Simulation summary

LiAg2SO4F (space group #111) was studied in BLYP, where its mean atomic volume equals 14 Å3/atom.

Co4Si (space group #87) was studied in hybrid DFT (HSE06), where its calculated E_gap equals 0.0 eV.

Within r2SCAN+D3(BJ)-ATM, BaSn3O4 (space group #190) is found to have a mean atomic volume of 19 Å3/atom.

Within MACE-MPA-0 (machine-learned potential), NiAuSn4 (space group #123) is found to have a mean atomic volume of 24 Å3/atom.